Computed values

With DFT-PBEsol, we obtain for the band of the bend of OH bonded to three In (the higher in wavenumber of 2 such; 3 modes per cell) at the reacting site before the step O-H* + HfCl4 → O-HfCl3* + HCl on In2O3(111) (bixbyite, hydroxylated, 3.4 bridging OH/nm²) (1.8 nm² cell) (remark: not checked against measurements; rough, from few k-points) an absolute IR intensity A per cell (E ∥ surface, both directions summed) of 300 km/mol. Calculations on the reaction P-O + HF → P-F + H-O of one molecule with one P-O bond in borophosphosilicate glass with three B and two P to 14 Si (modelled as Si28B6P4O75) (at one 1.56 Å bond picked as typical, with the attacked P bonded to 4 O, and the leaving O to 1 P and 1 Si at an angle of 151° to the bond) with transition-state theory on r²SCAN+rVV10 (remark: not checked against measurements; the glass is a bond-switching model; other bonds change too; the highest of 3 saddles; the H passes by way of another atom; a higher saddle may lie on the way; no tunnelling or back reaction) yield a log₁₀(k0/s⁻¹) at 25 °C, with the zero-point term absorbed into the prefactor k0 of 12.2, a log10 of the reaction rate constant k in s⁻¹ at 400 °C, starting from the molecular precursor state beside the bond of 1.5, a decadic logarithm of the rate in s⁻¹, normalised per bond, with the dissolved molecules in equilibrium with 1 bar of gas at 400 °C of -1.4, a log₁₀(k0/s⁻¹) at 400 °C, with the zero-point term absorbed into the prefactor k0 of 12.0, a log10 of the reaction rate constant k in s⁻¹ at 900 °C, starting from the molecular precursor state beside the bond of 5.8 and a decadic logarithm of the rate in s⁻¹, normalised per bond, with the dissolved molecules in equilibrium with 1 bar of gas at 900 °C of 1.4. Calculations on the reaction H2 → H* + H* on native oxide of Co metal (wurtzite CoO(0001) model, 5.7 bridging OH groups per nm²) (1.40 nm² cell) with r²SCAN+rVV10 yield a H–O separation at the saddle point for the bond that forms of 1.72 Å, a H–Co separation at the saddle point for the bond that forms of 1.80 Å, a H-H separation in the transition state, bond broken in the reaction of 0.82 Å and a lower bound on the magnitude of the imaginary vibrational frequency at the transition state of 48 cm^-1. With LAK on r²SCAN geometries, we obtain for an O atom (bonded to 4 In; 2.94 Å from the defect) at an O vacancy holding two H (charge 0; as two H on metals; the missing O was bonded to 2 In and 1 Zn; nearest metals In at 2.1 Å, In at 2.1 Å, Zn at 2.2 Å, In at 3.2 Å and Zn at 3.2 Å) in amorphous mixed oxide of indium, gallium and zinc in the atomic proportions 5:1:3 (remark: such values missed their lab check; a learned potential made the glass) a C_Q(¹⁷O) of -2.34 MHz.